Compound; Symmetry; Case; Theory; Formation energy [eV per atom]; experiment
tetragonal Mo2PtCu; P4mm; -; r²SCAN; 0.02; -
wurtzite indium(III) antimonide; -; relaxed from Cmc2_1; PET-OMAD-S (machine-learned potential); -0.07; InSb (cubic, F-43m): formation enthalpy = -30.5 kJ/mol (298 K)